FeGaGeMn₅ (Amm2) | SevenNet-0 (machine-learned potential) (remark: doubtful) | formation energy referenced to the Amm2 phases of Mn₆GeGa and Fe₆GeGa: 7.080 meV/atom